First-principles data

| formula | symmetry | system | theory | remark | result | expt. |
|---|---|---|---|---|---|---|
| Rh6In3B2Sn2 | P-62m | neutral In-on-Rh antisite, 26-atom cell | r2SCAN | - | largest shift of a host atom 0.269 Å | - |
| isoferroplatinum (Pt3Fe) | - | Rh-for-Fe substitution, 1 of 8 replaced | PBEsol | not the ground state | substitution energy 0.5 eV | - |
| ordered Ta1.25Nb0.75MnIn | I4mm | - | LDA | - | density of states within about 0.4 eV of the Fermi level 0.756 states/eV per atom | - |
| SnY2C | P6_3/mmc | (11-20) surface, thickness t = 3.6 Å | r2SCAN | - | mean distance to the nearest neighbour 2.487 Å; distance between the film's outermost nuclei 1.803 Å; shortest distance between two atoms 2.263 Å | - |
| GaRh5Y6 | C2/m | neutral C interstitial, 24-atom supercell, elemental reference states | r2SCAN+D3(BJ) | doubtful: it includes the strain energy of another functional's geometry | formation energy 0.6 eV | - |
| Ni3Ru5 | P-6m2 | Ag-for-Ru substitution (site 2 of 3), with 5% silver | r2SCAN | - | density of states within about 0.4 eV of the Fermi level 1.199 states/eV per atom | - |
| stishovite (SiO2) | P4_2/mnm | (100) surface, thickness t = 8.4 Å | LDA | - | electron affinity 4.1 eV | SiO2 (amorphous): electron affinity = 0.9 eV (298 K) |
| W3VN4 | Pmm2 | - | r2SCAN+SOC | - | density of states within about 0.4 eV of the Fermi level 0.510 states/eV per atom | - |
| Ti8C3P2N3 | P-3m1 | - | r2SCAN+SOC | - | formation energy -1.4 eV per atom | - |
| GaNb4C3 | P6_3/mmc | Hf-for-Nb substitution (3-fold site), with 12.5% hafnium | MN15-L | - | density of states within about 0.4 eV of the Fermi level 0.251 states/eV per atom | - |
| CuCa4 | Cc | Zn-for-Cu substitution, 1 of 6 replaced | r2SCAN+rVV10 | - | substitution energy -0.5 eV | - |
| Cr23C6 | Fm-3m | Cl substituting for C, 1 in 6 | r2SCAN | - | density of states within about 0.4 eV of the Fermi level 0.848 states/eV per atom | - |
| Ga2Co3Fe3 | Pmmm | neutral antisite Co on the Ga sublattice, supercell of 32 atoms | r2SCAN | - | density of states within about 0.4 eV of the Fermi level 0.495 states/eV per atom; spin polarisation near the Fermi level -36.83 %; net spin moment of the cell 51.88 μB; largest spin moment on one atom 2.978 μB | - |
| FeCa2O3Br | P4/nmm | 2D slab, 1 monolayer | r2SCAN+rVV10 | not the ground state | cleavage energy 0.3 J/m² | - |
| VMgO3 | Cmcm | Au-for-vanadium substitution, with 25% gold | PBEsol | - | net spin moment of the cell 2 μB; largest spin moment on one atom 0.563 μB | - |
| Cu6Pd5Fe | Immm | - | EAM (force field) | - | lowest optical phonon at the zone centre (negative if imaginary) 78.17 cm⁻¹ | - |
| ordered Ba0.25Sr0.75Au2AlSn | I4mm | - | r2SCAN | doubtful | density of states within about 0.4 eV of the Fermi level 0.392 states/eV per atom | - |
| CaMgZn2Al2 | P-3m1 | neutral Ca-on-Mg antisite, 36-atom cell, from the pure elements | r2SCAN+D3(BJ)-ATM | - | formation energy -0.1 eV | - |
| LiCa2NSe | P4/mmm | C substituting for N, 1 in 8 | HSE06 | - | calculated gap between filled and empty levels 0.000 eV; net spin moment of the cell 1 μB; largest spin moment on one atom 0.555 μB | - |
| Nb6TaTi | Amm2 | Mn-for-Nb substitution (site 2 of 4), 1 of 24 replaced | PET-OMat-S (machine-learned potential) | - | substitution energy 0.1 eV | - |
| ordered PtSe1.2Te0.8 | P-1 | neutral Pt-site vacancy (next to 6 Te), supercell of 30 atoms | r2SCAN+SOC | - | density of states within about 0.4 eV of the Fermi level 0.316 states/eV per atom | - |
| ScGe2 | Cmcm | (100) surface, thickness t = 3.9 Å | HISS | - | work function 4.2 eV | - |
| Al2B2P3Sb | R3m | (11-20) surface, thickness t = 3.7 Å | LDA | - | calculated band gap 0.7 eV | - |
| Mn11Si5 | Pm-3m | Al-for-Si substitution (site 1 of 3), 1 of 10 replaced | PBEsol+DMFT | - | largest lasting moment of a d shell in the paramagnet 2.400 μB; largest instantaneous moment of a d shell 2.825 μB | - |